HSE06 hybrid DFT run on an O vacancy with added 2 F near the interface of amorphous HfO2 on amorphous In2O3, 1.0 Å into the amorphous HfO2 from interface 1 (remark: one site in one model; not checked against measurements) finished: passivation energy gain relative to 2 free F atoms (positive = bound), for charge 0 both with and without the added atoms = 10.59 eV